DFT results

Crystal  Symmetry  Method  Calculated E$_g$ [eV]
KYCrCl6  C2/c  HSE06  3.30